Ca2Mn3O8 (C2/m) (temperature: 300, mass of: Ca, mass: 160.0) was studied in Boltzmann equation in r2SCAN, with Ca's mass set to 160 (remark: without scattering by spins), where its mean lattice thermal conductivity at 300 K by the Boltzmann equation in r2SCAN, with one element's mass changed equals 10.77 W/(m K), its lattice thermal conductivity in its best direction at 300 K by the Boltzmann equation in r2SCAN, with one element's mass changed equals 12.56 W/(m K), its lattice thermal conductivity in its worst direction at 300 K by the Boltzmann equation in r2SCAN, with one element's mass changed equals 9.53 W/(m K), its ratio of the best direction's lattice thermal conductivity to the worst's at 300 K by the Boltzmann equation in r2SCAN, with one element's mass changed equals 1.32, its mean lattice thermal conductivity with one isotope of each element at 300 K by the Boltzmann equation in r2SCAN, with one element's mass changed equals 10.97 W/(m K) and its lattice thermal conductivity along a at 300 K by the Boltzmann equation in r2SCAN, with one element's mass changed equals 9.58 W/(m K). GaInO4Zn (R3m) (temperature: 300, mass of: In, mass: 230.0) was studied in Boltzmann equation in r2SCAN, with In's mass set to 230, where its mean lattice thermal conductivity at 300 K by the Boltzmann equation in r2SCAN, with one element's mass changed equals 19.52 W/(m K), its lattice thermal conductivity in its best direction at 300 K by the Boltzmann equation in r2SCAN, with one element's mass changed equals 21.44 W/(m K), its lattice thermal conductivity in its worst direction at 300 K by the Boltzmann equation in r2SCAN, with one element's mass changed equals 15.68 W/(m K), its ratio of the best direction's lattice thermal conductivity to the worst's at 300 K by the Boltzmann equation in r2SCAN, with one element's mass changed equals 1.37, its mean lattice thermal conductivity with one isotope of each element at 300 K by the Boltzmann equation in r2SCAN, with one element's mass changed equals 19.80 W/(m K) and its mean width of the phonons, as a share of their frequency, at 300 K by the Boltzmann equation in r2SCAN, with one element's mass changed equals 1.40 %. Within Boltzmann equation in r2SCAN, with S's mass set to 12, CdInPS (R3m) (temperature: 300, mass of: S, mass: 12.0) is found to have a mean lattice thermal conductivity at 300 K by the Boltzmann equation in r2SCAN, with one element's mass changed of 19.84 W/(m K), a lattice thermal conductivity in its best direction at 300 K by the Boltzmann equation in r2SCAN, with one element's mass changed of 20.00 W/(m K), a lattice thermal conductivity in its worst direction at 300 K by the Boltzmann equation in r2SCAN, with one element's mass changed of 19.52 W/(m K), a ratio of the best direction's lattice thermal conductivity to the worst's at 300 K by the Boltzmann equation in r2SCAN, with one element's mass changed of 1.02, a mean lattice thermal conductivity with one isotope of each element at 300 K by the Boltzmann equation in r2SCAN, with one element's mass changed of 20.49 W/(m K) and a mean width of the phonons, as a share of their frequency, at 300 K by the Boltzmann equation in r2SCAN, with one element's mass changed of 0.80 %. Within Boltzmann equation in r2SCAN, with K's mass set to 133, KTe2Y (R-3m) (temperature: 300, mass of: K, mass: 133.0) is found to have a mean lattice thermal conductivity at 300 K by the Boltzmann equation in r2SCAN, with one element's mass changed of 2.04 W/(m K), a lattice thermal conductivity in its best direction at 300 K by the Boltzmann equation in r2SCAN, with one element's mass changed of 2.30 W/(m K), a lattice thermal conductivity in its worst direction at 300 K by the Boltzmann equation in r2SCAN, with one element's mass changed of 1.53 W/(m K), a ratio of the best direction's lattice thermal conductivity to the worst's at 300 K by the Boltzmann equation in r2SCAN, with one element's mass changed of 1.50, a mean lattice thermal conductivity with one isotope of each element at 300 K by the Boltzmann equation in r2SCAN, with one element's mass changed of 2.06 W/(m K) and a mean width of the phonons, as a share of their frequency, at 300 K by the Boltzmann equation in r2SCAN, with one element's mass changed of 1.84 %. AgAlTe2 (I-42d) (temperature: 300, mass of: Al, mass: 108.0) was studied in Boltzmann equation in r2SCAN+rVV10, with Al's mass set to 108, where its mean lattice thermal conductivity at 300 K by the Boltzmann equation in r2SCAN, with one element's mass changed equals 1.72 W/(m K), its lattice thermal conductivity in its best direction at 300 K by the Boltzmann equation in r2SCAN, with one element's mass changed equals 1.76 W/(m K), its lattice thermal conductivity in its worst direction at 300 K by the Boltzmann equation in r2SCAN, with one element's mass changed equals 1.70 W/(m K), its ratio of the best direction's lattice thermal conductivity to the worst's at 300 K by the Boltzmann equation in r2SCAN, with one element's mass changed equals 1.03, its mean lattice thermal conductivity with one isotope of each element at 300 K by the Boltzmann equation in r2SCAN, with one element's mass changed equals 1.72 W/(m K) and its mean width of the phonons, as a share of their frequency, at 300 K by the Boltzmann equation in r2SCAN, with one element's mass changed equals 3.51 %. Within Boltzmann equation in r2SCAN+rVV10, with Se's mass set to 127.6, ErSeI (Pmmn) (temperature: 300, mass of: Se, mass: 127.6) is found to have a mean lattice thermal conductivity at 300 K by the Boltzmann equation in r2SCAN, with one element's mass changed of 2.74 W/(m K), a lattice thermal conductivity in its best direction at 300 K by the Boltzmann equation in r2SCAN, with one element's mass changed of 4.18 W/(m K), a lattice thermal conductivity in its worst direction at 300 K by the Boltzmann equation in r2SCAN, with one element's mass changed of 0.51 W/(m K), a ratio of the best direction's lattice thermal conductivity to the worst's at 300 K by the Boltzmann equation in r2SCAN, with one element's mass changed of 8.14, a mean lattice thermal conductivity with one isotope of each element at 300 K by the Boltzmann equation in r2SCAN, with one element's mass changed of 2.77 W/(m K) and a mean width of the phonons, as a share of their frequency, at 300 K by the Boltzmann equation in r2SCAN, with one element's mass changed of 1.49 %. La(CN2)Br (P21/m) (temperature: 300, mass of: N, mass: 56.0) was studied in Boltzmann equation in r2SCAN, with N's mass set to 56, where its mean lattice thermal conductivity at 300 K by the Boltzmann equation in r2SCAN, with one element's mass changed equals 3.30 W/(m K), its lattice thermal conductivity in its best direction at 300 K by the Boltzmann equation in r2SCAN, with one element's mass changed equals 3.63 W/(m K), its lattice thermal conductivity in its worst direction at 300 K by the Boltzmann equation in r2SCAN, with one element's mass changed equals 2.64 W/(m K), its ratio of the best direction's lattice thermal conductivity to the worst's at 300 K by the Boltzmann equation in r2SCAN, with one element's mass changed equals 1.38, its mean lattice thermal conductivity with one isotope of each element at 300 K by the Boltzmann equation in r2SCAN, with one element's mass changed equals 3.31 W/(m K) and its mean width of the phonons, as a share of their frequency, at 300 K by the Boltzmann equation in r2SCAN, with one element's mass changed equals 1.23 %. Within Boltzmann equation in r2SCAN+rVV10, with Hg's mass set to 65.4, defect chalcopyrite HgIn2Te4 (I-4) (temperature: 300, mass of: Hg, mass: 65.4) is found to have a mean lattice thermal conductivity at 300 K by the Boltzmann equation in r2SCAN, with one element's mass changed of 2.08 W/(m K), a lattice thermal conductivity in its best direction at 300 K by the Boltzmann equation in r2SCAN, with one element's mass changed of 2.12 W/(m K), a lattice thermal conductivity in its worst direction at 300 K by the Boltzmann equation in r2SCAN, with one element's mass changed of 2.06 W/(m K), a ratio of the best direction's lattice thermal conductivity to the worst's at 300 K by the Boltzmann equation in r2SCAN, with one element's mass changed of 1.03, a mean lattice thermal conductivity with one isotope of each element at 300 K by the Boltzmann equation in r2SCAN, with one element's mass changed of 2.09 W/(m K) and a mean width of the phonons, as a share of their frequency, at 300 K by the Boltzmann equation in r2SCAN, with one element's mass changed of 1.72 %. ClCuO2Sr2 (R-3m) (temperature: 300, mass of: Cu, mass: 39.3) was studied in Boltzmann equation in r2SCAN, with Cu's mass set to 39.3, where its mean lattice thermal conductivity at 300 K by the Boltzmann equation in r2SCAN, with one element's mass changed equals 5.19 W/(m K), its lattice thermal conductivity in its best direction at 300 K by the Boltzmann equation in r2SCAN, with one element's mass changed equals 5.63 W/(m K), its lattice thermal conductivity in its worst direction at 300 K by the Boltzmann equation in r2SCAN, with one element's mass changed equals 4.32 W/(m K), its ratio of the best direction's lattice thermal conductivity to the worst's at 300 K by the Boltzmann equation in r2SCAN, with one element's mass changed equals 1.30, its mean lattice thermal conductivity with one isotope of each element at 300 K by the Boltzmann equation in r2SCAN, with one element's mass changed equals 5.23 W/(m K) and its mean width of the phonons, as a share of their frequency, at 300 K by the Boltzmann equation in r2SCAN, with one element's mass changed equals 1.80 %. Within Boltzmann equation in r2SCAN, with Se's mass set to 32.1, AgMg2GaSe4 (I-42m) (temperature: 300, mass of: Se, mass: 32.1) is found to have a mean lattice thermal conductivity at 300 K by the Boltzmann equation in r2SCAN, with one element's mass changed of 2.99 W/(m K), a lattice thermal conductivity in its best direction at 300 K by the Boltzmann equation in r2SCAN, with one element's mass changed of 3.13 W/(m K), a lattice thermal conductivity in its worst direction at 300 K by the Boltzmann equation in r2SCAN, with one element's mass changed of 2.70 W/(m K), a ratio of the best direction's lattice thermal conductivity to the worst's at 300 K by the Boltzmann equation in r2SCAN, with one element's mass changed of 1.16, a mean lattice thermal conductivity with one isotope of each element at 300 K by the Boltzmann equation in r2SCAN, with one element's mass changed of 3.03 W/(m K) and a mean width of the phonons, as a share of their frequency, at 300 K by the Boltzmann equation in r2SCAN, with one element's mass changed of 2.16 %. Within Boltzmann equation in r2SCAN+rVV10, with Hg's mass set to 112.4, HgSSeZn (R3m) (temperature: 300, mass of: Hg, mass: 112.4) is found to have a mean lattice thermal conductivity at 300 K by the Boltzmann equation in r2SCAN, with one element's mass changed of 1.78 W/(m K), a lattice thermal conductivity in its best direction at 300 K by the Boltzmann equation in r2SCAN, with one element's mass changed of 2.02 W/(m K), a lattice thermal conductivity in its worst direction at 300 K by the Boltzmann equation in r2SCAN, with one element's mass changed of 1.31 W/(m K), a ratio of the best direction's lattice thermal conductivity to the worst's at 300 K by the Boltzmann equation in r2SCAN, with one element's mass changed of 1.54, a mean lattice thermal conductivity with one isotope of each element at 300 K by the Boltzmann equation in r2SCAN, with one element's mass changed of 1.80 W/(m K) and a mean width of the phonons, as a share of their frequency, at 300 K by the Boltzmann equation in r2SCAN, with one element's mass changed of 5.30 %. Within Boltzmann equation in r2SCAN+rVV10, with O's mass set to 79, OSb2Se2 (C2/m) (temperature: 300, mass of: O, mass: 79.0) is found to have a mean lattice thermal conductivity at 300 K by the Boltzmann equation in r2SCAN, with one element's mass changed of 1.72 W/(m K), a lattice thermal conductivity in its best direction at 300 K by the Boltzmann equation in r2SCAN, with one element's mass changed of 3.33 W/(m K), a lattice thermal conductivity in its worst direction at 300 K by the Boltzmann equation in r2SCAN, with one element's mass changed of 0.79 W/(m K), a ratio of the best direction's lattice thermal conductivity to the worst's at 300 K by the Boltzmann equation in r2SCAN, with one element's mass changed of 4.20, a mean lattice thermal conductivity with one isotope of each element at 300 K by the Boltzmann equation in r2SCAN, with one element's mass changed of 1.73 W/(m K) and a mean width of the phonons, as a share of their frequency, at 300 K by the Boltzmann equation in r2SCAN, with one element's mass changed of 5.43 %. Within Boltzmann equation in r2SCAN+rVV10, with Cd's mass set to 24.3, Cd4Te3Se (Pmm2) (temperature: 300, mass of: Cd, mass: 24.3) is found to have a mean lattice thermal conductivity at 300 K by the Boltzmann equation in r2SCAN, with one element's mass changed of 4.92 W/(m K), a lattice thermal conductivity in its best direction at 300 K by the Boltzmann equation in r2SCAN, with one element's mass changed of 5.36 W/(m K), a lattice thermal conductivity in its worst direction at 300 K by the Boltzmann equation in r2SCAN, with one element's mass changed of 4.49 W/(m K), a ratio of the best direction's lattice thermal conductivity to the worst's at 300 K by the Boltzmann equation in r2SCAN, with one element's mass changed of 1.19, a mean lattice thermal conductivity with one isotope of each element at 300 K by the Boltzmann equation in r2SCAN, with one element's mass changed of 5.00 W/(m K) and a mean width of the phonons, as a share of their frequency, at 300 K by the Boltzmann equation in r2SCAN, with one element's mass changed of 2.16 %. hexagonal Al2CaO4 (temperature: 300, mass of: Ca, mass: 87.6) was studied in Boltzmann equation in r2SCAN, with Ca's mass set to 87.6, where its mean lattice thermal conductivity at 300 K by the Boltzmann equation in r2SCAN, with one element's mass changed equals 2.02 W/(m K), its mean lattice thermal conductivity with one isotope of each element at 300 K by the Boltzmann equation in r2SCAN, with one element's mass changed equals 2.05 W/(m K), its mean width of the phonons, as a share of their frequency, at 300 K by the Boltzmann equation in r2SCAN, with one element's mass changed equals 2.22 %, its share of the lattice thermal conductivity that is tunnelling between modes at 300 K by the Boltzmann equation in r2SCAN, with one element's mass changed equals 33.70 %, its share of the heat-carrying phonons' scattering that is by four-phonon collisions at 300 K by the Boltzmann equation in r2SCAN, with one element's mass changed equals 14.1 % and its free path beyond which half of the heat is carried at 300 K by the Boltzmann equation in r2SCAN, with one element's mass changed equals 11.6 nm. Within Boltzmann equation in r2SCAN, with Sb's mass set to 248, Sr2Ca2Sb2O (I4/mmm) (temperature: 300, mass of: Sb, mass: 248.0) is found to have a mean lattice thermal conductivity at 300 K by the Boltzmann equation in r2SCAN, with one element's mass changed of 3.15 W/(m K), a lattice thermal conductivity in its best direction at 300 K by the Boltzmann equation in r2SCAN, with one element's mass changed of 3.87 W/(m K), a lattice thermal conductivity in its worst direction at 300 K by the Boltzmann equation in r2SCAN, with one element's mass changed of 1.70 W/(m K), a ratio of the best direction's lattice thermal conductivity to the worst's at 300 K by the Boltzmann equation in r2SCAN, with one element's mass changed of 2.28, a mean lattice thermal conductivity with one isotope of each element at 300 K by the Boltzmann equation in r2SCAN, with one element's mass changed of 3.17 W/(m K) and a mean width of the phonons, as a share of their frequency, at 300 K by the Boltzmann equation in r2SCAN, with one element's mass changed of 3.20 %. Ge3P4 (P-43m) (temperature: 300, mass of: P, mass: 72.6) was studied in Boltzmann equation in r2SCAN, with P's mass set to 72.6, where its mean lattice thermal conductivity at 300 K by the Boltzmann equation in r2SCAN, with one element's mass changed equals 16.93 W/(m K), its lattice thermal conductivity in its best direction at 300 K by the Boltzmann equation in r2SCAN, with one element's mass changed equals 16.93 W/(m K), its lattice thermal conductivity in its worst direction at 300 K by the Boltzmann equation in r2SCAN, with one element's mass changed equals 16.93 W/(m K), its ratio of the best direction's lattice thermal conductivity to the worst's at 300 K by the Boltzmann equation in r2SCAN, with one element's mass changed equals 1.00, its mean lattice thermal conductivity with one isotope of each element at 300 K by the Boltzmann equation in r2SCAN, with one element's mass changed equals 17.92 W/(m K) and its mean width of the phonons, as a share of their frequency, at 300 K by the Boltzmann equation in r2SCAN, with one element's mass changed equals 0.41 %.